Calculated properties

Task: estimate the hybrid DFT (HSE06) result for a neutral Pt-on-Al antisite (8-fold site) in RuPtNi2Al2 [P4mm] (24-atom cell).
Answer: density of states within about 0.4 eV of the Fermi level 0.540 states/eV per atom

Task: estimate the rev-vdW-DF2 result for Se incorporated on the Nb sublattice in 2H-NbS₂ (site fraction 1/8) (remark: doubtful: the cells may differ in a second way, such as a distortion that only some of them made, so their differences needn't come from the stated change).
Answer: density of states within about 0.4 eV of the Fermi level 0.558 states/eV per atom

Q: What does hybrid DFT (HSE06) give for neutral antisite Pt on the Mg sublattice in tetragonal MgPt₂ [I4₁/amd] (calculated in a cell of 24 atoms)?
A: The density of states within about 0.4 eV of the Fermi level is 0.385 states/eV per atom.

Task: estimate the BEEF-vdW result for a neutral B interstitial in VCoPt14 [P4/mmm] (32-atom cell).
Answer: density of states within about 0.4 eV of the Fermi level 1.143 states/eV per atom, spin polarisation near the Fermi level -7.33 %, net spin moment of the cell 7.091 μB and largest spin moment on one atom 2.069 μB

Task: estimate the BEEF-vdW result for orthorhombic Cu₃Pt₂Ag₄ [Fmm2].
Answer: density of states within about 0.4 eV of the Fermi level 0.352 states/eV per atom

Q: What does r2SCAN+SOC give for Si incorporated on the Bi sublattice (4-fold site) in orthorhombic Ba₂Pd₄SbBi₃ [C222] (site fraction 1/9)?
A: The density of states within about 0.4 eV of the Fermi level is 0.500 states/eV per atom.

Q: What does DFT-PBEsol give for Pb incorporated on the In sublattice in orthorhombic InAu₂Bi [Pmmn] (site fraction 1/8)?
A: The density of states within about 0.4 eV of the Fermi level is 0.390 states/eV per atom.

Q: What does r2SCAN+D3(BJ)-ATM give for monoclinic Y₅In₃ [C2/c] (remark: doubtful: the average over energy may be far from the value at the Fermi level itself, and can even change the other way)?
A: The density of states within about 0.4 eV of the Fermi level is 0.785 states/eV per atom.